formula; space group; functional; result; measured
Mg₄SnSiO₈; P3m1, #156; MACE-MPA-0 (machine-learned potential); "elastic modulus C44 36.79 GPa; isotropic Poisson ratio (VRH) 0.389; longitudinal wave speed cL in a polycrystal 5.821 km s⁻¹; S-wave velocity of the polycrystalline material 2.480 km s⁻¹; θD from the mean sound velocity 367.1 K"; -
BaCaW₂O₈; I4̄, #82; PET-MAD-S 1.6 (machine-learned potential); "elastic modulus C44 27.51 GPa; isotropic Poisson ratio (VRH) 0.324; longitudinal wave speed cL in a polycrystal 4.271 km s⁻¹; S-wave velocity of the polycrystalline material 2.179 km s⁻¹; θD from the mean sound velocity 295.4 K"; -
CoNi2Cu2; R3m; EAM (force field); elastic modulus C44 57.92 GPa; -
Pd; Fm-3m; DFT (r2SCAN); elastic modulus C44 63.23 GPa; C44 71.37 GPa (single crystal, 293 K, ultrasonic)